formula & symmetry & functional & result \\
\hline
CoPtO3 & R-3 & r2SCAN+U & mean atomic volume 10.8 A^3/atom \\
Sr$_{10}$Mn$_7$Re$_8$O$_{44}$ & P$\bar{3}$, no. 147 & r2SCAN+U & E$_{form}$ -2.40 eV/atom \\